According to PBE0-D3(BJ), gaseous Ag(NH2) has a d_Ag-N (central atom-ligand bond) of 2.050 Å, an IAO partial charge of the central Ag atom of 0.46 e and a Bader partial charge on the Ag centre of 0.39 e.

At the ωB97X-D3(BJ) level, gaseous Ag(N2) (name: (dinitrogen)silver) shows an Ag–N distance (center to ligand) of 3.436 Å.